Relaxed structures from a DFT study of these cases:
- C on O's site with added H near the interface of amorphous Al2O3 on amorphous InGa3Zn2O8
- C on O's site near the interface of amorphous Al2O3 on amorphous InGa3Zn2O8

They can include metastable forms and reference structures, such as a clean host or a free molecule. Learned potentials proposed many of the starting structures, and made any amorphous part.

A periodic cell (Al52CGa30HIn10O157Zn20, charge +5), relaxed in r2SCAN:
271
Lattice="11 0 0 0 11 0 0 0 25.3497" pbc="T T T"
Ga 8.445 3.791 0.093
O 0.357 10.03 0.229
In 2.542 3.909 0.301
O 7.831 9.33 0.266
Zn 7.247 0.24 0.522
Zn 3.687 0.793 0.663
O 9.062 5.45 0.802
Ga 9.626 9.231 0.808
Ga 5.623 5.095 1.018
Ga 3.218 7.259 1.022
O 3.778 5.513 1.098
In 10.984 6.261 1.063
O 6.352 6.966 1.117
O 5.784 3.16 1.223
O 1.482 7.838 1.294
O 8.99 2.882 1.608
Zn 10.921 2.966 1.565
O 0.435 1.083 1.737
O 3.021 2.382 1.658
Zn 1.41 9.997 1.865
O 3.236 10.446 1.989
O 9.107 10.569 2.124
O 6.371 0.452 2.24
Zn 8.301 6.553 2.188
O 9.879 7.871 2.176
O 0.653 4.613 2.268
Ga 6.15 2.196 2.71
O 4.058 7.86 2.688
O 5.898 5.316 2.984
Ga 5.755 7.161 3.045
Ga 10.289 0.562 3.127
Zn 8.768 3.832 3.243
In 7.446 10.032 3.337
Ga 2.872 2.086 3.409
O 7.402 7.94 3.43
Ga 3.996 9.767 3.44
O 0.449 9.936 3.641
Ga 10.695 8.183 3.778
O 8.896 5.587 3.915
O 4.699 2.476 3.988
O 7.321 2.779 3.978
Ga 0.892 4.888 4.017
Zn 4.736 4.414 4.133
O 0.945 6.812 4.055
O 10.02 2.046 4.204
Zn 2.814 7.164 4.255
O 1.889 3.257 4.416
O 5.563 9.981 4.352
O 3.11 0.59 4.561
O 8.645 10.881 4.867
O 3.228 8.9 5.013
O 3.392 5.43 5.066
Zn 1.766 10.255 5.087
Ga 8.1 1.671 5.205
O 5.648 7.219 5.176
In 7.79 6.679 5.298
O 9.687 8.104 5.335
Ga 4.675 1.225 5.551
O 0.338 4.72 5.789
Zn 10.599 2.886 5.877
Ga 5.177 8.945 5.894
O 6.474 1.128 6.09
Zn 10.52 6.425 6.29
In 2.375 3.941 6.4
Zn 4.359 6.349 6.52
In 9.12 9.747 6.547
O 8.855 2.584 6.617
O 0.554 10.362 6.594
O 3.982 2.556 6.754
O 6.121 5.202 6.882
O 6.991 9.147 6.948
O 4.614 10.583 6.858
O 8.767 6.315 7.112
O 1.006 7.171 7.258
O 0.96 2.588 7.417
O 4.572 8.038 7.626
Ga 6.463 10.937 7.578
Zn 1.415 0.719 7.666
Ga 0.785 8.881 7.725
O 3.121 5.352 7.866
O 8.415 0.116 8.11
C 6.146 4.839 8.081
O 10.044 9.092 8.447
Ga 4.322 2.027 8.477
In 8.046 2.297 8.47
Ga 3.856 9.845 8.46
O 7.163 4.323 8.663
Zn 8.994 5.299 8.701
O 3.1 0.694 8.763
O 6.066 1.475 8.761
Zn 1.658 6.347 8.827
In 6.325 8.068 8.768
O 2.12 9.377 8.814
Ga 4.457 4.989 9.098
Ga 0.282 2.824 9.165
O 5.603 9.97 9.337
O 9.587 3.465 9.378
O 0.148 0.89 9.486
Ga 9.516 10.914 9.714
O 4.14 3.314 9.785
O 10.292 6.343 9.829
O 1.431 4.106 9.89
O 7.781 7.24 9.874
Ga 9.487 7.988 9.854
O 4.382 6.49 10.226
H 3.409 6.788 10.235
Zn 1.898 0.023 10.266
O 8.231 1.153 10.465
Zn 6.253 0.502 10.565
O 1.881 6.903 10.681
Ga 2.755 3.341 11.028
O 9.71 9.495 10.969
O 2.959 9.759 11.249
In 0.383 5.42 11.334
O 2.208 1.658 11.428
In 9.134 2.565 11.776
Zn 7.777 6.293 11.776
Ga 2.117 8.313 11.946
O 5.228 1.022 12.078
O 10.92 3.531 12.108
O 8.209 4.483 12.125
O 3.449 4.62 12.174
Ga 4.399 6.27 12.166
O 6.058 6.931 12.4
Zn 3.688 10.992 12.571
O 10.237 0.948 12.805
Ga 1.019 1.362 12.861
O 8.463 7.856 12.876
Ga 9.809 9.143 12.873
O 0.546 8.3 12.987
O 3.401 7.518 13.055
Ga 6.144 1.844 13.435
O 0.547 5.641 13.361
O 1.973 10.91 13.499
O 7.993 2.072 13.592
O 5.978 3.674 13.599
Ga 6.749 8.249 13.607
Al 7.808 4.097 13.836
O 6.534 10.047 13.782
Zn 4.088 3.981 13.862
O 1.375 2.7 14.003
Al 0.149 4.015 13.951
Al 0.667 7.073 14.335
O 9.69 9.991 14.486
Ga 9.41 0.894 14.629
O 9.486 3.953 14.602
O 7.484 5.616 14.775
Al 3.721 7.512 14.932
O 4.199 5.69 14.958
O 5.494 1.357 15.133
O 5.764 7.602 15.104
O 3.423 9.316 15.12
Al 2.03 10.427 15.184
O 2.073 6.803 15.298
Al 6.459 10.834 15.342
O 10.311 7.262 15.388
O 3.293 3.399 15.552
Al 5.867 5.776 15.633
Al 1.493 2.474 15.819
O 0.835 4.269 15.769
Al 2.515 5.119 15.848
Al 8.751 6.474 15.779
O 8.049 0.363 15.929
O 10.546 1.88 15.863
O 2.316 0.922 16.044
Al 9.957 8.971 16.023
O 0.708 9.6 16.048
O 8.254 8.211 16.071
Al 4.8 2.674 16.222
Al 9.786 3.513 16.407
O 5.833 4.112 16.472
O 5.77 9.79 16.553
Al 6.617 8.201 16.762
Al 4.108 9.357 16.777
O 9.022 5.145 16.941
O 8.11 2.84 16.968
O 4.068 7.62 16.971
O 6.734 6.352 17.186
Al 7.349 4.396 17.391
Al 8.024 1.186 17.51
O 2.635 5.283 17.585
O 4.352 1.912 17.693
O 1.605 2.562 17.75
O 2.94 10.165 17.68
Al 1.188 9.585 17.791
Al 2.727 0.994 17.929
O 10.256 9.099 18.101
O 10.367 3.44 18.207
Al 2.937 6.946 18.157
O 1.468 7.918 18.268
O 6.596 0.609 18.361
Al 1.35 4.296 18.415
O 9.435 0.794 18.498
O 6.952 8.522 18.477
O 0.984 0.201 18.571
Al 10.993 1.787 18.559
O 0.255 5.655 18.74
Al 7.358 6.824 18.945
Al 9.561 5.009 18.994
Al 10.848 7.392 19.008
O 7.587 4.741 19.113
O 9.103 6.82 19.061
Al 5.175 1.541 19.235
Al 6.478 10.053 19.38
Al 9.546 10.228 19.365
O 3.439 0.906 19.703
O 3.625 6.768 19.748
O 4.848 9.316 19.685
O 2.159 4.167 20.051
O 0.606 1.899 20.243
O 5.979 2.903 20.162
O 6.116 6.453 20.153
O 8.047 10.034 20.256
Al 1.145 0.14 20.461
Al 6.245 4.696 20.538
O 5.76 0.427 20.64
O 2.242 9.693 20.616
O 0.231 7.489 20.738
Al 5.029 7.814 20.676
Al 3.909 10.452 20.697
O 9.818 4.71 20.762
Al 3.103 5.488 20.821
O 10.576 10.338 20.756
Al 1.522 2.979 21.228
Al 6.618 1.765 21.462
O 4.542 4.702 21.53
Al 0.201 5.768 21.538
Al 1.839 8.116 21.545
O 6.313 8.567 21.769
O 8.318 2.212 21.869
O 1.94 6.252 21.866
Al 7.731 9.514 21.926
Al 8.862 3.957 22.038
O 3.731 8.073 21.953
O 7.278 4.819 22.051
O 2.894 2.392 22.223
O 1.163 0.41 22.265
O 0.68 4.003 22.322
O 4.047 10.84 22.542
Al 10.768 10.191 22.559
Al 4.28 3.367 22.663
O 9.262 9.036 22.699
O 7.232 0.035 22.897
O 5.747 2.405 22.86
Al 2.638 0.803 23.036
O 10.264 5.978 23.037
O 0.975 8.866 23.031
Al 8.565 1.323 23.43
Al 6.757 5.728 23.487
Al 9.496 7.456 23.51
Al 5.521 10.736 23.55
Al 4.342 7.971 23.567
O 10.087 0.5 23.84
O 9.358 3.659 23.773
Al 0.071 4.276 23.918
O 5.338 6.603 23.96
O 7.838 7.054 23.967
O 5.48 9.148 24.344
O 4.175 3.481 24.423
O 2.231 0.685 24.715
Al 5.844 2.617 24.75
O 2.979 8.078 24.713
O 7.645 1.923 24.836
O 6.736 4.474 24.803
Al 1.169 8.524 24.773
O 1.134 5.293 24.946
O 5.314 0.83 24.955
O 0.568 2.779 25.009
O 10.42 7.845 24.971
Al 6.72 8.014 25.007
Al 0.486 0.907 25.138

A periodic cell (Al52CGa30HIn10O157Zn20, charge +5), relaxed in r2SCAN:
271
Lattice="11 0 0 0 11 0 0 0 25.3497" pbc="T T T"
Ga 8.434 3.773 0.09
O 0.356 10.014 0.238
In 2.535 3.889 0.322
O 7.826 9.318 0.256
Zn 7.245 0.226 0.515
Zn 3.686 0.756 0.675
O 9.061 5.429 0.807
Ga 9.619 9.218 0.81
Ga 5.616 5.084 1.017
In 10.982 6.241 1.048
Ga 3.204 7.248 1.047
O 3.772 5.5 1.106
O 6.348 6.957 1.112
O 5.778 3.151 1.222
O 1.468 7.813 1.32
O 8.983 2.867 1.603
Zn 10.915 2.933 1.575
O 0.421 1.049 1.749
O 3.019 2.35 1.668
Zn 1.403 10.039 1.883
O 3.24 10.436 2.038
O 9.099 10.553 2.115
O 6.385 0.45 2.239
Zn 8.293 6.54 2.171
O 9.876 7.848 2.177
O 0.674 4.589 2.25
Ga 6.173 2.194 2.704
O 4.059 7.838 2.708
O 5.91 5.305 2.982
Ga 5.758 7.151 3.031
Ga 10.256 0.546 3.156
Zn 8.81 3.816 3.248
In 7.443 10.037 3.349
Ga 2.912 2.04 3.422
O 7.41 7.941 3.406
Ga 3.983 9.722 3.496
O 0.431 9.916 3.666
Ga 10.703 8.154 3.767
O 8.914 5.578 3.924
O 4.734 2.437 3.994
O 7.338 2.789 3.978
Ga 0.943 4.821 3.997
Zn 4.76 4.385 4.14
O 0.93 6.768 4.128
O 10.068 2.107 4.162
Zn 2.819 7.136 4.318
O 1.969 3.249 4.421
O 5.567 9.971 4.378
O 3.115 0.563 4.601
O 8.75 10.925 4.802
O 3.194 8.876 5.03
O 3.45 5.427 5.082
Zn 1.762 10.212 5.101
Ga 8.102 1.681 5.204
O 5.712 7.211 5.183
In 7.827 6.698 5.258
O 9.709 8.057 5.358
Ga 4.722 1.164 5.548
O 0.372 4.661 5.766
Zn 10.627 2.851 5.877
Ga 5.394 8.917 5.976
O 6.526 1.107 6.106
Zn 10.772 6.435 6.202
In 2.409 3.943 6.426
Zn 4.456 6.363 6.542
In 9.202 9.804 6.525
O 8.896 2.532 6.626
O 0.558 10.29 6.647
O 3.983 2.476 6.755
O 6.282 5.189 6.777
O 7.13 9.224 6.79
O 4.697 10.548 6.888
O 8.938 6.27 7.173
O 1.167 7.089 7.322
O 0.967 2.562 7.425
H 8.932 7.168 7.542
Zn 1.394 0.707 7.631
Ga 6.555 10.846 7.589
O 4.71 8.02 7.704
O 3.244 5.313 7.826
Ga 0.787 8.782 7.755
C 6.261 4.723 7.935
O 8.514 0.09 8.174
Ga 4.32 1.859 8.441
O 10.015 8.848 8.358
Ga 3.904 9.722 8.405
In 8.06 2.249 8.469
O 7.309 4.291 8.552
O 3.053 0.541 8.716
O 6.085 1.36 8.748
O 2.231 9.06 8.833
Zn 2.352 6.817 8.891
Ga 4.586 4.773 8.978
Zn 9.019 5.277 8.986
Ga 0.314 2.788 9.19
O 9.605 3.381 9.443
O 0.168 0.839 9.519
O 5.566 9.908 9.47
O 4.194 3.155 9.749
In 5.899 7.87 9.709
O 7.81 7.131 9.833
Ga 9.487 10.985 9.836
O 1.5 3.991 9.905
Ga 9.462 7.981 9.917
O 4.55 6.284 10.009
O 10.278 6.355 10.02
Zn 1.899 0.007 10.272
O 8.176 1.181 10.514
Zn 6.206 0.501 10.602
O 2.087 6.889 10.852
Ga 2.828 3.26 11.004
O 9.688 9.51 10.973
In 0.584 5.405 11.298
O 2.944 9.778 11.275
O 2.234 1.607 11.467
In 9.102 2.641 11.768
Zn 7.692 6.332 11.81
Ga 4.03 6.394 11.807
O 5.853 7.307 11.98
Ga 2.068 8.399 12.044
O 5.162 1.109 12.069
O 10.896 3.569 12.099
O 8.106 4.522 12.113
O 3.4 4.62 12.11
Zn 3.618 0.088 12.573
O 10.182 0.977 12.771
O 8.323 7.922 12.848
Ga 0.966 1.375 12.857
Ga 9.735 9.14 12.897
O 0.471 8.311 13.004
O 3.366 7.54 13.089
Ga 6.097 1.89 13.434
O 0.585 5.648 13.352
Ga 6.572 8.36 13.469
O 1.897 10.899 13.498
O 7.951 2.114 13.581
O 5.938 3.715 13.627
O 6.455 10.151 13.731
Zn 4.065 4.108 13.826
Al 7.768 4.118 13.834
Al 0.121 4.04 13.924
O 1.332 2.709 13.995
Al 0.635 7.068 14.342
O 9.652 10.023 14.483
Ga 9.365 0.931 14.611
O 9.456 3.983 14.576
O 7.444 5.658 14.733
Al 3.692 7.522 14.926
O 4.154 5.716 15.01
O 5.723 7.629 15
O 5.449 1.397 15.128
O 3.375 9.33 15.118
Al 1.986 10.443 15.189
O 2.033 6.832 15.325
Al 6.413 10.882 15.322
O 10.258 7.282 15.358
O 3.252 3.43 15.522
Al 5.838 5.8 15.613
O 10.509 1.899 15.845
Al 1.466 2.495 15.806
O 0.79 4.283 15.772
Al 8.693 6.512 15.768
O 8.007 0.392 15.908
Al 2.479 5.139 15.853
O 2.286 0.941 16.036
Al 9.925 8.993 16.017
O 8.23 8.253 16.078
O 0.667 9.619 16.056
Al 4.756 2.717 16.205
Al 9.774 3.545 16.387
O 5.812 4.141 16.465
O 5.734 9.809 16.512
Al 6.589 8.238 16.737
Al 4.075 9.38 16.763
O 8.985 5.167 16.913
O 8.092 2.855 16.954
O 4.071 7.644 16.967
O 6.712 6.398 17.142
Al 7.329 4.402 17.375
Al 8 1.202 17.496
O 2.61 5.3 17.589
O 4.323 1.946 17.682
O 1.574 2.579 17.744
O 2.914 10.186 17.676
Al 1.16 9.599 17.796
Al 2.701 1.017 17.922
O 10.239 9.109 18.115
O 10.335 3.458 18.2
Al 2.928 6.965 18.151
O 6.569 0.621 18.346
O 1.454 7.932 18.267
Al 1.324 4.313 18.414
O 9.408 0.805 18.49
O 6.917 8.55 18.458
O 0.959 0.217 18.572
Al 10.965 1.805 18.556
O 0.227 5.671 18.734
Al 7.331 6.853 18.923
Al 9.533 5.027 18.99
Al 10.828 7.408 19.007
O 7.559 4.767 19.09
O 9.077 6.838 19.052
Al 5.155 1.563 19.22
Al 6.455 10.072 19.378
Al 9.524 10.243 19.367
O 3.423 0.924 19.693
O 3.607 6.782 19.747
O 4.829 9.331 19.694
O 2.139 4.177 20.047
O 5.966 2.922 20.15
O 6.098 6.473 20.141
O 0.582 1.911 20.241
O 8.024 10.039 20.253
Al 1.12 0.152 20.462
Al 6.229 4.716 20.529
O 5.745 0.449 20.63
O 2.222 9.706 20.616
O 0.214 7.497 20.738
Al 5.01 7.828 20.682
Al 3.888 10.473 20.692
O 9.795 4.72 20.755
Al 3.086 5.498 20.816
O 10.551 10.352 20.762
Al 1.51 2.985 21.223
Al 6.599 1.786 21.45
O 4.525 4.712 21.528
Al 0.182 5.772 21.537
Al 1.823 8.123 21.545
O 6.294 8.575 21.777
O 8.303 2.214 21.867
O 1.921 6.255 21.863
Al 7.718 9.514 21.924
Al 8.851 3.961 22.037
O 7.264 4.823 22.043
O 3.711 8.074 21.962
O 2.878 2.399 22.225
O 1.147 0.418 22.268
O 0.657 4.002 22.315
O 4.035 10.848 22.536
Al 10.754 10.189 22.562
Al 4.264 3.377 22.666
O 9.25 9.031 22.695
O 7.222 0.028 22.9
O 5.732 2.413 22.856
Al 2.625 0.807 23.04
O 10.246 5.974 23.035
O 0.966 8.869 23.038
Al 8.55 1.315 23.424
Al 6.745 5.722 23.486
Al 9.483 7.453 23.509
Al 5.509 10.727 23.543
Al 4.321 7.962 23.576
O 10.072 0.489 23.845
O 9.349 3.651 23.771
Al 0.066 4.254 23.918
O 5.327 6.599 23.961
O 7.827 7.047 23.967
O 5.46 9.143 24.348
O 4.163 3.477 24.428
O 2.225 0.669 24.722
Al 5.829 2.607 24.747
O 2.964 8.066 24.732
O 7.632 1.917 24.831
O 6.729 4.468 24.801
Al 1.161 8.519 24.781
O 1.132 5.27 24.938
O 5.304 0.82 24.951
O 0.558 2.758 25.014
O 10.413 7.835 24.971
Al 6.706 8.009 25.001
Al 0.476 0.889 25.141

A periodic cell (Al52CGa30HIn10O157Zn20, charge +5), relaxed in r2SCAN:
271
Lattice="11 0 0 0 11 0 0 0 25.3497" pbc="T T T"
Ga 8.457 3.742 0.072
O 7.829 9.264 0.241
O 0.355 10.015 0.197
In 2.497 3.892 0.304
Zn 7.366 0.214 0.564
Zn 3.654 0.862 0.74
O 9.137 5.382 0.727
Ga 9.622 9.209 0.769
Ga 5.585 5.03 1.035
In 0.01 6.265 1.021
Ga 3.208 7.257 1.016
O 3.73 5.499 1.148
O 6.469 6.808 1.141
O 5.769 3.12 1.252
O 1.496 7.887 1.31
O 8.993 2.826 1.586
Zn 10.926 2.95 1.563
O 0.388 1.051 1.667
O 2.987 2.427 1.729
Zn 1.374 10.12 1.851
O 9.053 10.596 2.044
Zn 8.299 6.496 2.084
O 9.838 7.84 2.12
O 6.365 0.388 2.214
O 0.685 4.609 2.204
O 4.306 8.034 2.399
O 3.077 10.832 2.487
Ga 6.111 2.133 2.733
O 5.616 5.254 3.041
Ga 5.786 7.095 3.046
Ga 10.201 0.614 3.089
Zn 8.82 3.765 3.241
In 7.435 10.035 3.342
O 7.38 7.98 3.421
Ga 3.957 9.518 3.407
Ga 2.902 1.902 3.471
O 0.303 9.942 3.568
Ga 10.621 8.163 3.726
Zn 4.011 4.646 3.757
O 8.798 5.568 3.795
O 7.359 2.707 3.939
Ga 0.936 4.906 3.936
O 4.715 2.018 3.993
O 10.322 2.198 4.058
O 0.846 6.801 4.067
O 2.397 3.596 4.241
O 5.432 10.063 4.447
O 8.717 0.013 4.774
O 3.064 8.949 4.938
Zn 1.629 10.246 4.919
O 2.766 0.851 5.171
O 5.763 7.217 5.211
Ga 7.952 1.673 5.28
O 3.344 5.672 5.307
In 7.891 6.678 5.293
Zn 2.276 7.281 5.3
O 9.663 8.128 5.317
Ga 4.782 0.717 5.361
O 0.391 4.659 5.693
Zn 10.589 2.86 5.862
Ga 5.503 8.869 6.055
O 6.435 1.133 6.204
Zn 10.622 6.415 6.332
H 4.923 3.09 6.528
In 2.356 4.142 6.483
In 9.238 9.844 6.506
O 8.87 2.531 6.598
Zn 4.614 6.321 6.613
O 0.559 10.408 6.586
O 7.175 9.3 6.792
O 4.098 2.753 6.911
O 6.206 5.043 6.912
O 4.713 10.471 6.904
Zn 1.864 0.876 7.019
O 8.9 6.099 7.014
O 1.218 7.261 7.03
O 1.052 2.603 7.35
Ga 0.825 8.934 7.674
Ga 6.579 10.857 7.684
O 4.806 7.999 7.754
O 3.197 5.419 7.964
C 6.206 4.73 8.127
O 8.514 0.118 8.174
O 10.109 8.977 8.368
In 8.111 2.265 8.501
Ga 3.947 9.751 8.454
O 3.091 0.613 8.62
Ga 4.379 1.926 8.592
O 7.231 4.253 8.736
Zn 9.043 5.248 8.707
O 2.299 9.024 8.732
O 6.117 1.394 8.813
Zn 2.369 6.946 8.919
Ga 0.363 2.71 9.128
Ga 4.515 4.893 9.147
O 9.672 3.387 9.345
O 5.609 9.942 9.48
O 0.152 0.862 9.59
In 5.913 7.884 9.738
O 10.226 6.295 9.848
Ga 9.476 7.952 9.784
Ga 9.533 10.941 9.82
O 4.203 3.223 9.866
O 1.491 3.958 9.892
O 7.797 7.187 9.884
O 4.427 6.442 10.134
Zn 1.865 0.079 10.169
O 8.222 1.159 10.524
Zn 6.301 0.506 10.666
O 1.795 6.983 10.755
O 9.677 9.453 10.945
Ga 2.775 3.306 11.066
In 0.473 5.401 11.223
O 2.886 9.809 11.172
O 2.274 1.609 11.475
In 9.133 2.612 11.777
Zn 7.811 6.32 11.78
Ga 4.234 6.379 11.993
Ga 2.048 8.386 11.957
O 5.191 1.063 12.088
O 10.92 3.548 12.083
O 8.147 4.497 12.12
O 3.421 4.665 12.149
O 5.952 7.229 12.083
Zn 3.595 0.084 12.498
O 10.202 0.958 12.786
Ga 0.983 1.357 12.85
O 8.402 7.869 12.901
Ga 9.771 9.135 12.867
O 3.368 7.585 13.046
O 0.506 8.348 13.024
O 0.535 5.657 13.3
Ga 6.115 1.864 13.452
Ga 6.679 8.322 13.54
O 1.92 10.889 13.488
O 7.967 2.091 13.592
O 5.951 3.692 13.612
Zn 4.076 4.052 13.841
Al 7.782 4.101 13.832
O 6.52 10.116 13.757
Al 0.134 4.042 13.905
O 1.348 2.704 13.982
Al 0.639 7.064 14.304
O 9.654 10.004 14.471
Ga 9.379 0.906 14.616
O 9.471 3.971 14.575
O 7.452 5.633 14.745
Al 3.689 7.524 14.91
O 4.172 5.713 14.966
O 5.742 7.616 15.028
O 5.472 1.377 15.146
O 3.385 9.321 15.123
Al 1.993 10.429 15.178
O 2.042 6.809 15.28
Al 6.437 10.859 15.339
O 10.286 7.265 15.364
O 3.266 3.417 15.528
Al 5.843 5.789 15.619
O 0.804 4.276 15.75
O 10.524 1.886 15.845
Al 1.466 2.48 15.799
Al 2.482 5.128 15.836
Al 8.724 6.486 15.753
O 8.03 0.368 15.93
O 2.29 0.926 16.034
Al 9.935 8.977 15.994
O 8.24 8.223 16.069
O 0.671 9.615 16.057
Al 4.765 2.695 16.216
Al 9.779 3.526 16.382
O 5.811 4.127 16.466
O 5.745 9.792 16.528
Al 6.601 8.215 16.743
Al 4.081 9.364 16.765
O 8.096 2.842 16.949
O 8.998 5.152 16.915
O 4.064 7.626 16.958
O 6.71 6.374 17.158
Al 7.333 4.393 17.371
Al 8.01 1.193 17.507
O 2.61 5.29 17.574
O 4.323 1.925 17.689
O 1.58 2.567 17.741
O 2.921 10.168 17.682
Al 1.161 9.585 17.797
Al 2.7 0.997 17.922
Al 2.931 6.95 18.146
O 10.247 9.096 18.131
O 10.341 3.443 18.195
O 1.456 7.913 18.264
O 6.576 0.614 18.358
Al 1.349 4.294 18.422
O 9.414 0.796 18.508
O 6.935 8.533 18.462
O 0.968 0.206 18.575
Al 10.973 1.792 18.563
O 0.249 5.645 18.782
Al 7.34 6.83 18.923
Al 9.542 5.001 18.986
O 9.086 6.809 19.042
Al 10.83 7.395 19.008
O 7.561 4.738 19.092
Al 5.148 1.547 19.227
Al 6.464 10.057 19.372
Al 9.525 10.228 19.38
O 3.417 0.907 19.705
O 3.624 6.758 19.734
O 4.844 9.31 19.703
O 2.184 4.143 20.043
O 6.111 6.453 20.144
O 0.598 1.901 20.247
O 5.944 2.907 20.166
O 8.021 10.019 20.271
Al 1.14 0.143 20.468
Al 6.232 4.698 20.531
O 5.732 0.428 20.635
O 2.237 9.692 20.624
O 0.198 7.498 20.741
Al 5.019 7.803 20.68
Al 3.905 10.458 20.704
O 9.782 4.693 20.753
Al 3.099 5.484 20.814
O 10.562 10.354 20.766
Al 1.533 2.97 21.229
Al 6.572 1.765 21.463
Al 0.179 5.755 21.506
Al 1.823 8.108 21.538
O 4.532 4.714 21.558
O 1.915 6.246 21.831
O 6.289 8.528 21.811
O 8.28 2.181 21.853
Al 7.701 9.492 21.942
Al 8.836 3.922 22.019
O 7.257 4.795 22.049
O 3.72 8.034 21.959
O 1.162 0.407 22.286
O 2.89 2.384 22.252
O 0.674 4.002 22.296
Al 10.755 10.178 22.556
O 4.046 10.817 22.562
Al 4.267 3.376 22.691
O 9.248 9.018 22.697
O 7.202 0.006 22.919
O 5.722 2.393 22.879
O 10.258 5.952 23.022
O 0.971 8.863 23.018
Al 2.643 0.788 23.061
Al 8.534 1.296 23.412
Al 6.753 5.683 23.504
Al 9.491 7.431 23.493
Al 4.351 7.956 23.565
Al 5.502 10.717 23.608
O 9.35 3.613 23.739
O 10.063 0.486 23.828
Al 0.052 4.291 23.887
O 5.361 6.603 24.033
O 7.844 7.006 23.961
O 5.466 9.121 24.387
O 4.167 3.496 24.455
O 2.968 8.051 24.694
O 2.235 0.663 24.753
O 7.628 1.878 24.836
Al 5.83 2.583 24.768
O 6.728 4.415 24.807
Al 1.175 8.524 24.755
O 1.148 5.3 24.901
O 10.437 7.826 24.942
O 5.247 0.826 24.989
O 0.567 2.782 24.981
Al 6.707 7.943 25.008
Al 0.461 0.907 25.103
